[PBEsol] TaNbP2 (tantalum niobium phosphide) in No. 174: formation energy = -0.47 eV/atom
[HSE06@PBE] arsenious oxide in No. 164: calculated smallest direct gap = 2.550 eV [experimental value: As2O3 (monoclinic, P21/c): band gap = 4.0 eV]
[PBEsol] InGa3P4 (indium gallium phosphide) in No. 38, keeping the InGa3As4 lattice: mean distance to the nearest neighbour = 2.471 Å, mean distance from the P site to its 4 nearest neighbours = 2.503 Å
[PET-OMat-S (machine-learned potential)] HfWO5 in Pm (remark: without LO-TO splitting): highest zone-center phonon = 855 cm-1
[PBE] CrMoO6 (chromium molybdenum oxide) in No. 123: magnetic moment = 0.03 μB/atom
[PW91] MgZn2N2 in P-3m1: volume = 11.2 Å³/atom
[MACE-MPA-0 (machine-learned potential)] Na6AsPSe8 in No. 81, +1.5% (001) biaxial strain, out-of-plane dimension fixed (remark: doubtful): energy relative to the unstrained cell = 1.706 meV/atom, mean in-plane stress, positive in tension = 0.687 GPa
[WC] alpha-PbSnF4 in P4/nmm: calculated band gap = 3.22 eV [experimental value: PbSnF4 (fluorite, Fm-3m): band gap = 3.5 eV (quenched to room temperature)]
[PET-MAD-S 1.6 (machine-learned potential)] Hf3Nb2WN6 (hafnium niobium tungsten nitride) in No. 65, under 10 GPa pressure: volume = 10.7 Å³/atom
[LDA] GeVCSn in R3m, at 8 GPa: volume = 15.6 Å³/atom
[SevenNet-0 (machine-learned potential)] AgCu2Al in F-43m: elastic constant C11 = 109.1 GPa, elastic constant C12 = 129.7 GPa, elastic constant C44 = 39.63 GPa
[PBEsol] ScInAl2N4 (scandium indium aluminum nitride) in No. 6, +1.5% (100) biaxial strain, out-of-plane dimension fixed: energy relative to the unstrained cell = 6.899 meV/atom, mean in-plane stress, positive in tension = 5.944 GPa